InS (space group P6_3/mmc) by r²SCAN+D3(BJ) => average electron effective mass 0.18 m0; vs measured: InS (orthorhombic, Pnnm): electron mass 0.4 m_e
LaLiNiSi (space group F-43m) by DFT-LDA => average electron effective mass 0.65 m0
HfS8Se2Sn4 (space group P3m1) by mBEEF => average electron effective mass 0.56 m0
RbBiS2 (space group R3m) by DFT (PBEsol) => average electron effective mass 0.22 m0
CNRb (space group Pmmn) by HSE06 hybrid DFT (remark: doubtful) => average electron effective mass 1.15 m0
AlFN (space group C2/m), fixed InNF cell by TASK => average electron effective mass 0.60 m0
Ca3O7Sn2 (space group I4/mmm) by r2SCAN meta-GGA => average electron effective mass 0.35 m0
Bi2Ge3O9 (space group P6_3/m), -1.2% isotropic strain within the (11-20) plane by r²SCAN+D3(BJ) => average electron effective mass 0.94 m0
C3H3N7S3 (space group P-1) by r²SCAN+D3(BJ) (remark: doubtful) => average electron effective mass 1.46 m0
C18H10S4 (space group P-1) by rVV10 => average electron effective mass 1.76 m0
BaMg3O6Sr2 (space group C2), sheared by +4.5% between the [100] and [010] axes by vdW-DF2 => average electron effective mass 0.40 m0
C3H9ClSi (space group P2_1/m) by MGGAC => average electron effective mass 0.55 m0